Computed values

[RPBE] Cu3Al (Pmmn) (remark: +0.52 eV on another face): adsorption energy of O less that of CO by RPBE = 0.82 eV
[RPBE] GaIn5Rh3Te (Fmm2, No. 42) (remark: +2.03 eV and +1.82 eV on other faces): adsorption energy of O less that of CO by RPBE = 2.10 eV